Calculations on Tb(HSeO3)(SeO3)·2H2O (space group P212121) with r2SCAN+rVV10 yield a hole DOS mass m_dh of 7.3 m0, an effective DOS N_v (T = 300 K) of 4.9e+20 cm^-3 and a splitting of the top two valence bands of 0.00 eV.